{"formula": "Si: the Si(001) surface with 1 Al and 2 O added, structure 31818a", "xc": "PBEsol", "E − E_start [eV]": -2.17}